DFT results

formula	system	method	remark	result
Al-V co-doped m-HfO<sub>2</sub> (P21/c), 6.25 cat% Al and 6.25 cat% V	fully relaxed, single Hf<sub>28</sub>Al<sub>2</sub>V<sub>2</sub>O<sub>64</sub> SQS	PBEsol	-	average clamped static dielectric constant 21.6; smallest principal component of the clamped static dielectric tensor 16.1; intermediate principal value of the clamped static dielectric tensor 24.1; largest principal static relative permittivity ε^S 24.8
polar orthorhombic (Pca21) ZrO2 with Ti on 9.38% of the cation sites	stress-free, one quasi-random Zr29Ti3O64 cell	LDA	-	average clamped static dielectric constant 28.3; static dielectric constant for E ∥ a (long axis), clamped cell 23.5; ε<sub>22</sub>(0), electronic plus ionic, at fixed strain 30.5; static dielectric constant along the polar c axis at fixed strain 30.8
HfO<sub>2</sub> (monoclinic, P21/c)	lattice-matched to the polar phase's (001) plane under -1% biaxial strain, in its own preferred orientation by energy	r2SCAN	not checked against measurements	average clamped static dielectric constant 17.2; ε<sub>⊥</sub> at constant strain (long axis ∥ film normal, twofold axis in the film plane) 14.7; direction-averaged optical permittivity 4.58; smallest principal component of the clamped static dielectric tensor 14.2; intermediate principal value of the clamped static dielectric tensor 18.3; largest principal static relative permittivity ε^S 19.0
(La, Al) co-substituted perovskite SrTiO<sub>3</sub> (1 La on Sr sites and 1 Al on Ti sites per 4 formula units)	most stable arrangement found, (001)-oriented film, 0% in-plane biaxial strain, P1 symmetry, pseudocubic a ≤ b, monodomain, clamped-cell response at 0 K	PBEsol	the same calculation in r2SCAN+rVV10 missed its lab check; for one orientation of the dopants; the cell is polar, so this may be a frozen ferroelectric's response; omits the quantum motion that keeps real SrTiO3 non-polar	orientationally averaged static dielectric constant 115; static dielectric constant ε<sub>s</sub> normal to the film plane 66.5; ε<sub>s</sub> along a 127; static ε<sub>r</sub> along b 151; static ε<sub>r</sub> along c 66.5
a (101) superlattice of rutile TiO2 and SiO2	2 and 2 cation planes in turn, stress-free, space group P21/c, the ideal rutile cell's axes, single domain at 0 K and fixed strain	PBEsol	the same calculation in r2SCAN+rVV10 missed its lab check; undoped rutile TiO2 comes out much too soft	orientationally averaged static dielectric constant 30.0; static k value (out of plane) 24.0; ε<sub>s</sub> along a 28.4; static ε<sub>r</sub> along b 40.0; static ε<sub>r</sub> along c 21.8
O-deficient orthorhombic Pca2_1 Hf<sub>0.5</sub>Zr<sub>0.5</sub>O<sub>2</sub> with uncompensated vacancies on 1.56% of the O sites	film orientation (001), 0% biaxial strain, Hf<sub>16</sub>Zr<sub>16</sub>O<sub>63</sub> simulation cell, one quasi-random structure	r2SCAN	not checked against measurements	average clamped static dielectric constant 23.6; clamped out-of-plane dielectric constant of the film (static) 24.6; direction-averaged optical permittivity 5.07; static dielectric constant for E ∥ a (long axis), clamped cell 20.6; ε<sub>22</sub>(0), electronic plus ionic, at fixed strain 25.6; static dielectric constant along the polar c axis at fixed strain 24.6
perovskite SrTiO3 with 1 Bi for Sr and 1 Na for Sr in 4 formula units	lowest arrangement found, stress-free, space group Pm, pseudocubic axes a ≤ b ≤ c, single domain at 0 K and fixed strain	PBEsol	the same calculation in r2SCAN+rVV10 missed its lab check; the cell is polar, so this may be a frozen ferroelectric's response; omits the quantum motion that keeps real SrTiO3 non-polar	orientationally averaged static dielectric constant 68.8; ε<sub>s</sub> along a 77.5; static ε<sub>r</sub> along b 95.1; static ε<sub>r</sub> along c 33.7
HfO<sub>2</sub> in the tetragonal P42/nmc structure with Y replacing 12.5% of the cations, charge-balanced by vacancies on 3.12% of the O sites	fully relaxed, single Hf<sub>28</sub>Y<sub>4</sub>O<sub>62</sub> SQS	HSE06	the same calculation in r2SCAN+rVV10 missed its lab check; the tetragonal cell is distorted, and is tetragonal only on average; the cell is held, and may deform if free	average clamped static dielectric constant 28.2; smallest principal component of the clamped static dielectric tensor 25.7; intermediate principal value of the clamped static dielectric tensor 28.8; largest principal static relative permittivity ε^S 30.2